DFT results

Co2VSi2 [I4/mmm] by r2SCAN (remark: doubtful: a missing or small moment may come from starting with too little spin, or none) -> DOS within ~0.2 eV of E_F 0.581 states/eV per atom, Voigt–Reuss–Hill shear modulus 87.04 GPa, Young's modulus (Voigt–Reuss–Hill average) 228.7 GPa, stiffness matrix element C11 299.2 GPa, stiffness matrix element C12 149.6 GPa, stiffness matrix element C13 142.3 GPa
Mo₄W₅ [No. 12] by AM05 -> DOS within ~0.2 eV of E_F 0.529 states/eV per atom
Hf2TaSe4Te2 [C2/m], +0.75% shear strain between [010] and [001] by LDA -> DOS within ~0.2 eV of E_F 0.395 states/eV per atom
D022 VAl3 [I4/mmm] by LDA -> DOS within ~0.2 eV of E_F 0.248 states/eV per atom, mean Fermi velocity ⟨v_F⟩ 2.099 10⁵ m/s
LuPb [No. 141] by rMS-RPBEl -> DOS within ~0.2 eV of E_F 0.358 states/eV per atom, mean Fermi velocity ⟨v_F⟩ 5.480 10⁵ m/s
VNb5Sn2 [P-4m2] by HSE06 (remark: doubtful: the cells may differ in a second way, such as a distortion that only some of them made, so their differences needn't come from the stated change) -> DOS within ~0.2 eV of E_F 0.797 states/eV per atom
Ti2W5 [C2/m], -1.6% uniaxial strain along [010] by PBEsol -> DOS within ~0.2 eV of E_F 0.787 states/eV per atom, energy relative to the unstrained structure 4.122 meV atom⁻¹, uniaxial normal stress (compression negative) -5.030 GPa
BiTe [P63/mmc] by r2SCAN (remark: doubtful) -> DOS within ~0.2 eV of E_F 0.605 states/eV per atom
TiTaNbN₃ [No. 156] by TPSS -> DOS within ~0.2 eV of E_F 0.445 states/eV per atom
Nb₂Co₃NiSi₄ [No. 115] by LDA -> DOS within ~0.2 eV of E_F 0.598 states/eV per atom, Voigt–Reuss–Hill shear modulus 110.1 GPa, Young's modulus (Voigt–Reuss–Hill average) 285.0 GPa, stiffness matrix element C11 349.2 GPa, stiffness matrix element C12 165.1 GPa, stiffness matrix element C13 166.3 GPa
CaZn2Sn2 [I4/mmm] by r2SCAN -> DOS within ~0.2 eV of E_F 0.247 states/eV per atom
NbMoRuCo [No. 216], +2.4% uniaxial strain along [111] by PBEsol -> DOS within ~0.2 eV of E_F 1.425 states/eV per atom, mean Fermi velocity ⟨v_F⟩ 1.718 10⁵ m/s, spin polarization near the Fermi level -11.66 %, maximum local spin moment 0.134 Bohr magnetons, energy relative to the unstrained structure 0.595 meV atom⁻¹, uniaxial normal stress (compression negative) 1.086 GPa
ordered Zr₀.₅Ti₀.₅FeIrIn [No. 115], on the lattice of ZrTiFe2Ir2Al2 by PBEsol -> DOS within ~0.2 eV of E_F 0.214 states/eV per atom
RuZn₇ [No. 225] by r2SCAN -> DOS within ~0.2 eV of E_F 0.465 states/eV per atom
Y₂Cr₂B₃ [No. 12] by vdW-DF3-opt1 -> DOS within ~0.2 eV of E_F 0.658 states/eV per atom
WRu₂Ga [No. 123] by PBEsol -> DOS within ~0.2 eV of E_F 0.602 states/eV per atom, mean Fermi velocity ⟨v_F⟩ 4.884 10⁵ m/s, Voigt–Reuss–Hill shear modulus 114.9 GPa, Young's modulus (Voigt–Reuss–Hill average) 303.2 GPa, stiffness matrix element C11 402.3 GPa, stiffness matrix element C12 193.7 GPa
CoPtPdSi₃ [No. 99], at 5 GPa by AM05 -> DOS within ~0.2 eV of E_F 0.496 states/eV per atom
Co3Ga2Ge2 [R-3m] by r2SCAN -> DOS within ~0.2 eV of E_F 0.243 states/eV per atom
CoPtNi₂Si₄ [No. 6], -2% uniaxial strain along [100] by PBEsol -> DOS within ~0.2 eV of E_F 0.277 states/eV per atom, uniaxial normal stress (compression negative) -4.710 GPa
SrCaFePbO6 [F-43m] by AM05 -> DOS within ~0.2 eV of E_F 0.385 states/eV per atom, spin polarization near the Fermi level -71.06 %, maximum local spin moment 2.824 Bohr magnetons
NbZrSTe3 [P3m1], on the lattice of NbPtSTe3 by r2SCAN+rVV10 -> DOS within ~0.2 eV of E_F 0.696 states/eV per atom
Ir4Cd3Si [I4/mmm] by r2SCAN+SOC -> DOS within ~0.2 eV of E_F 0.357 states/eV per atom
Ta3NbW2Ag2 [Pmm2] by LDA -> DOS within ~0.2 eV of E_F 0.860 states/eV per atom
La₃Mg₄Y [No. 123] by PBEsol+U+SOC -> DOS within ~0.2 eV of E_F 1.018 states/eV per atom
BaRh₂Sn [No. 166] by PBEsol -> DOS within ~0.2 eV of E_F 0.710 states/eV per atom, mean Fermi velocity ⟨v_F⟩ 4.315 10⁵ m/s
AgScInAl [No. 47], +1.5% uniaxial strain along [010], other dimensions held by LDA -> DOS within ~0.2 eV of E_F 0.559 states/eV per atom, mean Fermi velocity ⟨v_F⟩ 5.885 10⁵ m/s
NaTiS₂ [No. 164], at 10 GPa by PBEsol -> DOS within ~0.2 eV of E_F 0.455 states/eV per atom, mean Fermi velocity ⟨v_F⟩ 4.062 10⁵ m/s
ZrTaNi₂Si₄ [No. 99] by r2SCAN -> DOS within ~0.2 eV of E_F 0.373 states/eV per atom, spin polarization near the Fermi level -3.35 %, maximum local spin moment 0.424 Bohr magnetons
Ta₃CrAl₂C₂ [No. 156] by LDA -> DOS within ~0.2 eV of E_F 0.393 states/eV per atom
ordered Sc₂Cd₀.₅Zn₀.₅Cu [No. 166], +1.5% biaxial strain in the (0001) plane by PBEsol -> DOS within ~0.2 eV of E_F 0.891 states/eV per atom, energy relative to the unstrained structure 4.535 meV atom⁻¹, mean in-plane normal stress in the tension-positive convention 2.600 GPa
Ti₂InC [No. 160] by HSE06 -> DOS within ~0.2 eV of E_F 0.228 states/eV per atom, mean Fermi velocity ⟨v_F⟩ 5.958 10⁵ m/s
Ti4AlSnC2 [P-6m2] by LDA -> DOS within ~0.2 eV of E_F 0.338 states/eV per atom